Simulation summary

We ran r2SCAN+rVV10//rev-vdW-DF2 on the surface reaction Mo(CH2CHCH2)4* + H* ⟶ Mo(CH2CHCH2)3* + CH3CHCH2* on the Mo(110) slab (remark: this method puts whole depositions too far uphill) and found that its ΔE_rxn (species adsorbed separately) is -3.83 eV.
We ran ωB97M-V//r2SCAN+rVV10 on the reaction O-H* + MoO2Cl2 → O-MoO2Cl* + HCl at a full inhibitor layer of acetic acid (bound by AcOH + OH* → C2H3O2* + H2O; 3.4 per nm²), less one molecule per cell, on a-SiO2 with a surface OH coverage of 4.1 per nm² (1.45 nm² cell) (remark: not checked against measurements; one patch of a glass that a learned potential made; the separated products may be too high; the slab has a lower form) and found that its reaction energy from the separated reactants to the separated products is -0.02 eV.
We ran rev-vdW-DF2 on the surface reaction Ti(N(CH3)2)2Cl2(ads) + AlH3(ads) → Ti(N(CH3)2)2Cl(ads) + AlH3Cl(ads) on aluminum-terminated γ-TiAl(110) (remark: this method puts whole depositions too far uphill; a bond is so stretched that an adsorbate may be little more than its pieces) and found that its ΔE_rxn (species adsorbed separately) is -0.34 eV.
We ran rev-vdW-DF2 on the reaction Ir(C2H4)* → Ir* + C2H4* on Ir(211) (remark: this method puts whole depositions too far uphill) and found that its ΔE_rxn (species adsorbed separately) is 0.06 eV.